| compound | case | functional | remark | d_int (distance between the layers' facing atomic planes) [Å] | change in electrostatic potential from the bottom vacuum to the top vacuum [mV] | interlayer shear mode (SM) frequency for rigid layers [cm-1] | rigid-layer compressional mode frequency [cm-1] | transferred electron density Δn (bottom layer → top layer) [×10¹² cm⁻²] |
|---|---|---|---|---|---|---|---|---|
| an antiparallel bilayer of GaSe-type AlS on PtS2 in AbC AccA stacking | sites lettered from the bottom, anions in capitals, strained to a common lattice | r²SCAN+rVV10 | not checked against measurements | 3.112 | 212.1 | 19.9 | 33.5 | -6.14 |